Calculated properties

| Formula | Case | Method | Remark | Infrared intensity (per cell, field normal to the surface) [km/mol] |
|---|---|---|---|---|
| α-cristobalite SiO2(101) surface with 4.9 single silanol groups per nm² | band of the bend of OH bonded to Hf and Si (mixed with the wag of NH2 bonded to Hf and N; one mode per cell) at the reacting site after the step O-HfCl3* + N2H4 → O-HfCl2(NHNH2)* + HCl (earlier: HfCl4 binds at O-H and loses Cl as HCl), 1.6 nm² surface cell | rev-vdW-DF2 | not checked against measurements; the product may have lower forms | 250 |